Computed values

Crystal	Space group	System	Method	Remark	Result
Fm-3m TiN(100) on R-3m Bi2Te2S(0001), fit 2	-	-	r²SCAN+rVV10	this method failed a lab check: work of separation	W_sep 0.570 J/m2
Y2Ni3Si5(130) slab	Ibam, #72	no spin	r2SCAN	-	surface formation energy 1.61 J/m2
spinel zinc indate	Fd-3m, #227	-	HSE06 with spin-orbit coupling where it matters, over all directions	-	electron band mass 0.24 mₑ
RbH(100) [Fm-3m] on SrS(100) [Fm-3m]	-	-	r²SCAN+rVV10	-	W_sep 0.607 J/m2; minimum interfacial distance 2.82 Å; dipole potential step across the interface -1.89 eV
P63/mmc Pt2B(0001) on Fm-3m Pt(111), fit 2	-	-	r²SCAN+rVV10	-	W_sep 3.96 J/m2; minimum interfacial distance 2.58 Å; Φ(Pt2B) − Φ(Pt) -0.415 eV
CdSe(10-10) [P6_3mc] on InP(111)B [F-43m]	-	-	r²SCAN+rVV10	-	W_sep 0.993 J/m2; minimum interfacial distance 2.48 Å; dipole potential step across the interface 0.816 eV
SrSn0.25Ti0.75O3/Y0.5Bi0.5GaO3 interface, coherently strained to (001)-oriented SrTiO3	-	-	a dielectric-dependent hybrid + spin-orbit coupling	-	VBO (SrSn0.25Ti0.75O3 − Y0.5Bi0.5GaO3) -0.917 eV; computed band gap Eg of SrSn0.25Ti0.75O3 3.81 eV; computed band gap Eg of Y0.5Bi0.5GaO3 4.24 eV
Cu(111) [Fm-3m] on LiNbO3(11-20) [R3c]	-	-	r²SCAN+rVV10	-	minimum interfacial distance 1.94 Å; dipole potential step across the interface 0.823 eV
MoS2(0001) [P6_3/mmc] on Cu2CdSnTe4(103) [I-42m]	-	-	r²SCAN+rVV10	-	W_sep 0.236 J/m2; minimum interfacial distance 2.28 Å; dipole potential step across the interface -0.0881 eV
Fe4Pt	R-3m, #166	-	r2SCAN	-	ΔHf -0.17 eV atom⁻¹
ZrCoZn	Imma	-	r2SCAN	-	cell volume per atom 15.3 Å^3/atom
InSb(110) [F-43m]/Bi2Al4O9(010) [Pbam] stack	-	-	r²SCAN+rVV10 with HSE06 band edges	-	VBO (InSb − Bi2Al4O9) 2.44 eV; CBO (InSb − Bi2Al4O9) -1.34 eV
Gd2BiO2(001) [I4/mmm] on Cu(100) [Fm-3m], fit 2	-	-	r²SCAN+rVV10	-	W_sep 2.44 J/m2; minimum interfacial distance 2.92 Å; Φ(Gd2BiO2) − Φ(Cu) -0.790 eV
P63/mmc BN(0001) on R-3m KLaO2(0001)	-	-	r²SCAN+rVV10	-	W_sep 0.196 J/m2; minimum interfacial distance 3.21 Å; dipole potential step across the interface 0.216 eV
BaHBr(001) [P4/nmm]/Si(111) [Fd-3m] stack	-	-	r²SCAN+rVV10 with HSE06 band edges	-	VBO (BaHBr − Si) -1.90 eV; CBO (BaHBr − Si) 1.07 eV
Pd(110) [Fm-3m]/Ga2Te5(100) [I4/m] interface, fit 3	-	-	r²SCAN+rVV10 with HSE06 band edges	this method failed a lab check: a barrier's change between two metals on one substrate	electron Schottky barrier 1.04 eV; hole Schottky barrier 0.456 eV
MoPt2-type VPt2(015) slab	-	-	r2SCAN	-	work function 4.93 eV
Ba2SnO4(001) [I4/mmm] on ZrSiO4(110) [I4_1/amd]	-	-	r²SCAN+rVV10	-	W_sep 0.668 J/m2; minimum interfacial distance 1.87 Å; dipole potential step across the interface -3.00 eV
V(100) [Im-3m] on ScRh3(100) [Pm-3m]	-	-	r²SCAN+rVV10	-	W_sep 6.16 J/m2; minimum interfacial distance 2.38 Å; Φ(V) − Φ(ScRh3) -0.884 eV
TiN(100) [Fm-3m] on RbLaS2(10-14) [R-3m]	-	-	r²SCAN+rVV10	-	minimum interfacial distance 2.61 Å; dipole potential step across the interface 0.328 eV
I4/mmm Hf3Te2(001) on Pmmn CuTe(001)	-	-	r²SCAN+rVV10	-	W_sep 0.309 J/m2; minimum interfacial distance 3.73 Å; Φ(Hf3Te2) − Φ(CuTe) -0.558 eV
GaSb(100) [F-43m] on Sr2TiO4(001) [I4/mmm]	-	-	r²SCAN+rVV10	-	W_sep 0.827 J/m2; minimum interfacial distance 1.90 Å; dipole potential step across the interface 2.92 eV
2D heterostructure WS2/GeBi2Te4	-	-	r²SCAN+rVV10	-	adhesion energy 15.8 meV Å⁻²; van der Waals gap 3.52 Å; interlayer dipole step 0.0456 eV
2D heterostructure YOI/PtO2	-	-	HSE06 with r²SCAN's spin-orbit shift	-	computed band gap Eg of PtO2 3.43 eV; computed band gap Eg of YOI 4.44 eV